Calculated properties

Calculations on the reaction HCOOH* → COOH* + H* on Ru(0001) precovered with 1.3 chd per nm² (1.59 nm² cell, chd: 1,3-cyclohexadiene) with RPBE//rev-vdW-DF2 (remark: the search may have missed a lower arrangement of the layer) yield an activation energy from the adsorbed reactant of 0.43 eV and a reverse E_a relative to isolated adsorbed products of 1.00 eV.
With rev-vdW-DF2, we obtain for Mo(acac)3* ⟶ Mo(CH3C(O)CC(CH3)O)(acac)2* + H* over Mo(110) at a precoverage of 6.8 NH nm⁻² (1.75 nm² cell, acac: acetylacetonate) (remark: this method missed its lab check on clean surfaces' barriers) an activation energy from the adsorbed reactant of 0.45 eV, a transition-state energy relative to the gas-phase reactant of -3.80 eV and a ΔE_TS relative to the clean surface (gas-phase reference for both) of 2.39 eV.
Calculations on the reaction CO2* → CO* + O* on Al-terminated RuAl(100) precovered with 11.2 CO per nm² (1.07 nm² cell) with optB88-vdW//rev-vdW-DF2 (remark: the same calculation in rev-vdW-DF2 missed its lab check on clean surfaces' barriers; an adsorbed state may be short-lived; the layer rearranges into a higher form than its reference, and a lower one may exist) yield an activation energy from the adsorbed reactant of 1.04 eV.
With r²SCAN+rVV10//rev-vdW-DF2, we obtain for the reaction Ir(C2H4)2* → Ir(C2H4)* + C2H4* on Ir(100) (remark: the same calculation in rev-vdW-DF2 missed its lab check; a bond is so stretched that an adsorbate may be little more than its pieces) an activation energy from the adsorbed reactant of 0.20 eV.
With RPBE//rev-vdW-DF2, we obtain for HCOOH* → CHOH* + O* on Rh(111) already carrying 9.9 × 10¹⁴ F adatoms/cm² (1.01 nm² cell) (remark: the barrier may be too high, as the path starts above the reactants' lowest state; only an estimate, as no saddle converged) an activation energy from the adsorbed reactant of 3.07 eV, a reverse E_a relative to isolated adsorbed products of 1.80 eV and a transition-state energy relative to the gas-phase reactant of 2.50 eV.
With RPBE//rev-vdW-DF2, we obtain for the reaction Si2Cl6* → 2 SiCl3* on Co/Si-terminated CoSi(100) precovered with 1.9 (Cp) per nm² (1.56 nm² cell) (remark: the barrier may be far too high, as the path may not begin at the reactant's lowest pose; the reactant is unbound in this method, so this means little) an activation energy from the adsorbed reactant of 2.09 eV.
Calculations on the reaction Hf(NH2)CpCl* → Hf(HCl)Cp(NH)* on Hf/N-terminated HfN(100) with RPBE//rev-vdW-DF2 (remark: the path's real top is probably higher; probably too high; only an estimate, as no saddle converged; the top lies below the separated reactants or products) yield an activation energy from the adsorbed reactant of 2.92 eV.
Calculations on the reaction CHOH* → CH* + OH* on Al-terminated NiAl(100) with RPBE//rev-vdW-DF2 yield an activation energy from the adsorbed reactant of 0.12 eV.